DFT results

According to hybrid DFT (HSE06), Ca3Hg2AsP3 (Cm, no. 8) has a ΔE_mix vs. C2/m Ca3Hg2As4 and C2/m Ca3Hg2P4 of 8.749 meV per atom.